Computed values

r²SCAN predicts that Ni7Co4Fe (P-1, no. 2) has a cell volume per atom of 10.7 A^3/atom. r²SCAN gives GaGeO3 (P21/c) a cell volume per atom of 11.8 A^3/atom. r²SCAN predicts that AlZnAsS (Pmn2_1, no. 31) has a cell volume per atom of 21.2 A^3/atom. r²SCAN predicts that Mn3Co4Al (Im-3m) has a cell volume per atom of 11.4 A^3/atom. r²SCAN gives Nb12Sn3Sb (Pmmm) a cell volume per atom of 18.6 A^3/atom. r²SCAN predicts that FeMn3P4 (Pm, no. 6) has a cell volume per atom of 12.1 A^3/atom. r²SCAN gives Hf3C2S (P63/mmc) a cell volume per atom of 14.1 A^3/atom. r²SCAN gives ScMg2O3 (Immm, no. 71) a cell volume per atom of 10.1 A^3/atom. PBEsol gives Sc3YO6 (Ia-3, no. 206) a cell volume per atom of 12.4 A^3/atom. r²SCAN gives Ga3LaCa (Cmcm, no. 63) a cell volume per atom of 24.9 A^3/atom. r²SCAN gives Pb2Sc4O (I4/mmm, no. 139) a cell volume per atom of 20.8 A^3/atom. r²SCAN gives CaAgSi2 (Cmcm) a cell volume per atom of 19.8 A^3/atom.